With r²SCAN, we obtain for La3BiO6 (P21/c) a formation energy of -2.98 eV per atom.
Calculations on tetragonal NbSc4N5 (I4/m) with r²SCAN yield a shear elastic modulus of 179 GPa and an elastic modulus (E) of 430 GPa.